W((CH3)3CN)(N(CH3)2) adsorbed on W(110); rev-vdW-DF2 (remark: this method missed its lab check); formation energy relative to W(s), CH4(g), NH3(g) and H2(g) 2.32 eV
CH2C(C)C(C)CHO/Ru(0001); RPBE//rev-vdW-DF2 (remark: the same calculation in rev-vdW-DF2 missed its lab check); energy of formation from CH4(g), H2O(g) and H2(g) 8.76 eV
interstitial Cl in amorphous In-Zn-O with an In/Zn atomic ratio of 1/3, at a site where it rests at charge -1 as a chloride ion, with Cl bonded to Zn at 2.42 Å, Zn at 2.48 Å, Zn at 2.49 Å, Zn at 2.65 Å, Fermi level at the conduction band minimum, against ½Cl2; HISS (remark: a learned potential made the glass; not checked against measurements; one site in one model); E_form, charge state -1 -0.75 eV
interstitial F in amorphous In-Ga oxide (In:Ga = 1:5), at a site where it rests at charge -1 as a fluoride ion, with F bonded to Ga at 1.99 Å, In at 2.20 Å, Fermi level at the conduction band minimum, against ½F2; r2SCAN (remark: a learned potential made the glass; not checked against measurements; one site in one model); E_form, charge state -1 -3.68 eV
interstitial molecular H2 in amorphous indium zinc oxide (In:Zn = 2:1), void-adjacent site average, EF = E_CBM, vs. H2(g); HSE06 (relaxed in HSE06) (remark: a learned potential made the glass; not checked against measurements); formation energy (charge 0, where H2 splits as it settles) -0.18 eV; energy to form the defect with net charge 0 and H2 intact 0.36 eV
interstitial H near the interface of nitrided SiO2 on the polar faces of 4H-SiC, 3.5 Å into the amorphous SiO2 from interface 1, the Si face, (0001), of 4H-SiC against nitrided SiO2, bonded to 1 O at charge +1, bonded to 1 Si at charge -1, Fermi level at the VBM of 4H-SiC, against H2 molecules; r2SCAN (remark: one site in one model; its depth differs with its charge; not checked against measurements); E_form(q = +1) -0.22 eV
fluorine interstitial (F_i) in a-In-Ga-Zn-O with In:Ga:Zn = 3:1:1, site where it relaxes to a fluoride ion in charge state -1, F coordinated to two In atoms at 2.15 and 2.27 Å, EF at the CBM, relative to ½F2; HSE06 (relaxed in HSE06) (remark: a learned potential made the glass; not checked against measurements; one site in one model); E_form, charge state -1 -3.17 eV
adsorbed Ta(NH2)Br2 on ε-TaN(10-11) (N termination); r2SCAN+rVV10//rev-vdW-DF2 (remark: the same calculation in rev-vdW-DF2 missed its lab check); formation energy relative to Ta(s), HBr(g), NH3(g) and H2(g) -5.75 eV